Computed values

ZrSi in Cmcm, 0.2 at.% excess Zr by PBEsol + dilute-defect thermodynamics (remark: the same calculation in r2SCAN missed its lab check on diffusion in compounds; a lower path may exist) -> sum of effective formation and migration energies for Zr interstitial diffusion along b at 300 °C 7.58 eV